When CdSbP (100) (C2, no. 5) (film thickness 6.6 Å) is calculated with PBEsol, the electron affinity is 4.46 eV.
We ran r2SCAN on a neutral silicon vacancy in ordered MoSi$_{0.5}$Ge$_{1.5}$ (Cm, no. 8) (simulation box of 36 atoms) and found that its density of states within about 0.4 eV of the Fermi level is 0.362 states/eV per atom.
We ran LDA on a (101)-oriented slab of Mg$_{2}$Pt$_{4}$Pd$_{2}$B (film thickness ~9 Å, {111}-oriented with respect to the parent cubic axes, Ag in place of the outermost Mg) and found that its work function is 5.54 eV.
When ScTiNi6 (P4/mmm) is calculated with MACE-MPA-0 (machine-learned potential), the volume is 12.3 Å³/atom.
We ran LDA on YNbSi (100) (P4/nmm, no. 129) (film thickness 13.9 Å) and found that its density of states within about 0.2 eV of the Fermi level is 1.063 states/eV per atom.
When pseudobrookite-type FeTi$_{2}$O$_{5}$ (001) (film thickness 20.0 Å) is calculated with r2SCAN+rVV10, the electron affinity is 3.47 eV.
When NbAu$_{4}$ (I4/m, no. 87) is calculated with PBEsol, the volume is 17.0 Å³/atom.
When ordered PbTe$_{0.5}$Se$_{0.5}$ (Pmmm, no. 47) is calculated with PBEsol, the volume is 30.9 Å³/atom.